crystal & space group & system & functional & remark & substitution energy [eV] \\
\hline
Zn2Mg2SiGeS8 & C2/m & point defect In_{Zn}, substituted fraction x = 1/4 & r2SCAN+D3(BJ)-ATM & doubtful: it includes the strain energy of another functional's geometry & -0.2 \\
TaLuO4 & P2/c & point defect Ir_{Ta}, substituted fraction x = 1/4 & DFT-r2SCAN & doubtful: it includes the strain energy of another functional's geometry & 9.4 \\
rock-salt HfN & Fm-3m & Nb substituting for Hf, 1 in 27 & PET-MAD-S 1.6 (machine-learned potential) & - & 1.2 \\
SbSI & Pnma & point defect Se_{I}, substituted fraction x = 1/8 & PBE+D3(BJ) & - & 1.7 \\
chalcopyrite AgInS2 & I-42d & Hg substituting for Ag, 1 in 8 & DFT-r2SCAN & - & 1.0 \\
ScGa2AlO6 & R3 & Zn substituting for Ga (site 2 of 2), 1 in 8 & DFT-PBEsol & doubtful: it includes the strain energy of another functional's geometry & 3.1 \\
Al2CuCo & Cmmm & point defect Au_{Cu} (next to 6 Al and 4 Co), substituted fraction x = 1/9 & DFT-r2SCAN & - & 0.1 \\
HgMgSeTe & R3m & point defect P_{Se}, substituted fraction x = 1/7 & MACE-MPA-0 (machine-learned potential) & - & 1.5 \\
ordered CdTe0.5Se0.5 & P-4m2 & point defect Ga_{Cd}, substituted fraction x = 1/16 & DFT-r2SCAN & doubtful & 1.0 \\
Pb2SeTe & P-1 & As substituting for Se, 1 in 8 & DFT-PBEsol & - & 1.5 \\
ordered BiI0.75Br0.25 & Cm & point defect Pb_{Bi} (site 3 of 4), substituted fraction x = 1/12 & PBE+D3(BJ) & doubtful & 0.0 \\
Zr3CN2 & P-1 & point defect B_{C}, substituted fraction x = 1/4 & DFT-PBEsol & doubtful: it includes the strain energy of another functional's geometry & 0.9 \\
InBTeF4 & F-43m & Br substituting for Te, 1 in 4 & PET-MAD-S 1.6 (machine-learned potential) & - & -1.8 \\
TaAlBa2O6 & P4/mmm & point defect Cd_{Al}, substituted fraction x = 1/4 & r2SCAN+D3(BJ) & doubtful: it includes the strain energy of another functional's geometry & 5.7 \\
ZnSnBr6 & - & Al substituting for Sn in a sheet, 1 in 4 & PBE+D3(BJ) & doubtful: it includes the strain energy of another functional's geometry & -0.4 \\
TaMoN & P4/nmm & F substituting for N, 1 in 8 & DFT (LDA) & doubtful: it includes the strain energy of another functional's geometry & 1.9 \\